GGA-PBEsol gives zirconium nickel antimonide (ZrNi4Sb) [#216] ((001) biaxial strain, ε_∥ = +2.4%, ε_⊥ = 0) a net spin moment of 0.16 Bohr magnetons per atom.
r²SCAN gives intermetallic WNiCoCu [#216] (in the WRhCoCu lattice) (remark: doubtful) a net spin moment of 0.50 Bohr magnetons per atom.
mBEEF predicts that HoAs2O4I [#123] has a net spin moment of 0.50 Bohr magnetons per atom.
HSE12s predicts that ZrTaNbMoS8 [Pmm2] has a net spin moment of 0.10 Bohr magnetons per atom.